Computed values

Task: estimate the r2SCAN on HSE06 geometries result for a Si–Sc defect pair (SiHf–ScHf) in monoclinic HfO2 (No. 14) (charge -2, spin 1/2, about C1 symmetry, nucleus: O with 1 Si at 1.68 Å, 1 Hf at 2.09 Å and 1 Sc at 2.15 Å, 1.68 Å from the atom with the most spin) (remark: in a test radical the isotropic part was over 25% off the all-electron value).
Answer: ¹⁷O Fermi contact term -34.5 MHz and A_dip(¹⁷O) (A∥ = A_iso + 2A_dip) -8.39 MHz

Q: What does r2SCAN on HSE06 geometries give for Se on O's site in monoclinic ZrO2 (P21/c) (charge -1, spin 1/2, on the O site with 3 Zr at a mean 2.09 Å, about C1 symmetry, nucleus: O with 4 Zr at 2.14 to 2.28 Å, 2.14 Å from the atom with the most spin) (remark: in a test radical the isotropic part was over 25% off the all-electron value)?
A: The ¹⁷O Fermi contact term is -2.33 MHz and the A_dip(¹⁷O) (A∥ = A_iso + 2A_dip) is -5.63 MHz.